DFT results

Q: What does r2SCAN+rVV10 give for NdSbTe (space group P4/nmm) (remark: has imaginary modes)?
A: The most imaginary phonon frequency is -37 cm-1.

Q: What does r2SCAN+U give for K2NiF4-type Sr2FeO4 (remark: has imaginary modes)?
A: The most imaginary phonon frequency is -368 cm-1.

Q: What does r2SCAN+rVV10 give for orthorhombic AgGaTeS (space group I212121, No. 24) (remark: has imaginary modes)?
A: The most imaginary phonon frequency is -17 cm-1, the highest phonon frequency is 350 cm-1 and the highest longitudinal phonon frequency at gamma is 350 cm-1.

Task: estimate the r2SCAN result for monoclinic Ag2ZrF7 (space group C2/c, No. 15) (remark: has imaginary modes).
Answer: most imaginary phonon frequency -24 cm-1, highest phonon frequency 537 cm-1 and highest longitudinal phonon frequency at gamma 537 cm-1

Task: estimate the r2SCAN result for orthorhombic Ag3TiF8 (space group C222, No. 21) (remark: has imaginary modes).
Answer: most imaginary phonon frequency -17 cm-1

Task: estimate the r2SCAN result for Bi2Si2O7 (space group C2/m) (remark: has imaginary modes).
Answer: most imaginary phonon frequency -49 cm-1, highest phonon frequency 1107 cm-1 and highest longitudinal phonon frequency at gamma 1107 cm-1

Task: estimate the r2SCAN result for orthorhombic Sr2ZnF6 (space group Cmce, No. 64) (remark: has imaginary modes).
Answer: most imaginary phonon frequency -65 cm-1, highest phonon frequency 536 cm-1 and highest longitudinal phonon frequency at gamma 536 cm-1

Q: What does r2SCAN+U give for monoclinic BaCrF6 (space group C2/m, No. 12) (remark: has imaginary modes)?
A: The most imaginary phonon frequency is -33 cm-1, the highest phonon frequency is 703 cm-1 and the highest longitudinal phonon frequency at gamma is 694 cm-1.

Q: What does r2SCAN+rVV10 give for orthorhombic C3HO6Tb (space group Pnma, No. 62) (remark: has imaginary modes)?
A: The most imaginary phonon frequency is -40 cm-1 and the highest phonon frequency is 3146 cm-1.

Task: estimate the r2SCAN result for PbZrO3 (space group Amm2) (remark: has imaginary modes).
Answer: most imaginary phonon frequency -100 cm-1, highest phonon frequency 801 cm-1 and highest longitudinal phonon frequency at gamma 679 cm-1

Q: What does r2SCAN+rVV10 give for Ag3InTiTe4 (space group P-43m) (remark: has imaginary modes)?
A: The most imaginary phonon frequency is -17 cm-1, the highest phonon frequency is 271 cm-1 and the highest longitudinal phonon frequency at gamma is 267 cm-1.

Q: What does r2SCAN give for monoclinic AgPd2F5 (space group C2/m, No. 12) (remark: has imaginary modes)?
A: The most imaginary phonon frequency is -51 cm-1, the highest phonon frequency is 550 cm-1 and the highest longitudinal phonon frequency at gamma is 548 cm-1.

Q: What does r2SCAN+rVV10 give for monoclinic K2NbBr4Cl2 (space group C2/m, No. 12) (remark: has imaginary modes)?
A: The most imaginary phonon frequency is -21 cm-1, the highest phonon frequency is 375 cm-1 and the highest longitudinal phonon frequency at gamma is 375 cm-1.

Task: estimate the r2SCAN result for barite-type anhydrous calcium sulfate (space group Pnma, No. 62) (remark: has imaginary modes).
Answer: most imaginary phonon frequency -98 cm-1, highest phonon frequency 1274 cm-1 and highest longitudinal phonon frequency at gamma 1274 cm-1

Q: What does r2SCAN give for monoclinic silver lanthanum double tungstate (space group C2/m, No. 12) (remark: has imaginary modes)?
A: The most imaginary phonon frequency is -13 cm-1, the highest phonon frequency is 962 cm-1 and the highest longitudinal phonon frequency at gamma is 957 cm-1.

Q: What does r2SCAN give for La2Bi2O7 (space group Fd-3m) (remark: has imaginary modes)?
A: The most imaginary phonon frequency is -402 cm-1.

Q: What does r2SCAN+U give for orthorhombic potassium trifluoroferrate(II) (space group Cmmm, No. 65) (remark: has imaginary modes)?
A: The most imaginary phonon frequency is -597 cm-1, the highest phonon frequency is 538 cm-1 and the highest longitudinal phonon frequency at gamma is 538 cm-1.

Q: What does r2SCAN+U+rVV10 give for monoclinic TlFe2Cl8 (space group C2/m, No. 12) (remark: has imaginary modes)?
A: The most imaginary phonon frequency is -11 cm-1, the highest phonon frequency is 436 cm-1 and the highest longitudinal phonon frequency at gamma is 432 cm-1.

Task: estimate the r2SCAN+rVV10 result for monoclinic K2SiSe3 (space group C2/m, No. 12) (remark: has imaginary modes).
Answer: most imaginary phonon frequency -11 cm-1, highest phonon frequency 498 cm-1 and highest longitudinal phonon frequency at gamma 498 cm-1

Q: What does r2SCAN give for monoclinic Ca6ON2F3 (space group C2/m, No. 12) (remark: has imaginary modes)?
A: The most imaginary phonon frequency is -107 cm-1.

Q: What does r2SCAN+U give for monoclinic FeAuO3 (space group C2/m, No. 12) (remark: has imaginary modes)?
A: The most imaginary phonon frequency is -62 cm-1 and the highest phonon frequency is 747 cm-1.

Q: What does r2SCAN+rVV10 give for orthorhombic PtC4N2H16Cl6 (space group Immm, No. 71) (remark: has imaginary modes)?
A: The most imaginary phonon frequency is -63 cm-1, the highest phonon frequency is 3380 cm-1 and the highest longitudinal phonon frequency at gamma is 3380 cm-1.

Task: estimate the r2SCAN+U result for orthorhombic MnV2SbO8 (space group Cmmm, No. 65) (remark: has imaginary modes).
Answer: most imaginary phonon frequency -141 cm-1 and highest phonon frequency 800 cm-1

Q: What does r2SCAN give for rhombohedral La3YZr4O14 (space group R-3m, No. 166) (remark: has imaginary modes)?
A: The most imaginary phonon frequency is -80 cm-1 and the highest phonon frequency is 759 cm-1.

Q: What does r2SCAN give for monoclinic FeAsO (space group P21/c, No. 14) (remark: has imaginary modes)?
A: The most imaginary phonon frequency is -12 cm-1.

Q: What does r2SCAN give for trigonal SrV2SiO8 (space group P-3, No. 147) (remark: has imaginary modes)?
A: The most imaginary phonon frequency is -48 cm-1, the highest phonon frequency is 1055 cm-1 and the highest longitudinal phonon frequency at gamma is 1028 cm-1.

Q: What does r2SCAN+rVV10 give for orthorhombic plumbous oxide (space group Aem2, No. 39) (remark: has imaginary modes)?
A: The most imaginary phonon frequency is -120 cm-1, the highest phonon frequency is 533 cm-1 and the highest longitudinal phonon frequency at gamma is 533 cm-1.

Q: What does r2SCAN give for CuAl2-type dimolybdenum boride (remark: has imaginary modes)?
A: The most imaginary phonon frequency is -140 cm-1 and the highest phonon frequency is 575 cm-1.

Q: What does r2SCAN give for Y6VO12 (space group R-3) (remark: has imaginary modes)?
A: The most imaginary phonon frequency is -54 cm-1.

Task: estimate the r2SCAN result for monoclinic Sr2ScZrO6 (space group C2/m, No. 12) (remark: has imaginary modes).
Answer: most imaginary phonon frequency -68 cm-1

Q: What does r2SCAN give for monoclinic K4RuO5 (space group C2, No. 5) (remark: has imaginary modes)?
A: The most imaginary phonon frequency is -32 cm-1, the highest phonon frequency is 784 cm-1 and the highest longitudinal phonon frequency at gamma is 784 cm-1.

Task: estimate the r2SCAN result for monoclinic K3Sm(PO4)2 (space group P21/m, No. 11) (remark: has imaginary modes).
Answer: most imaginary phonon frequency -39 cm-1, highest phonon frequency 1126 cm-1 and highest longitudinal phonon frequency at gamma 1126 cm-1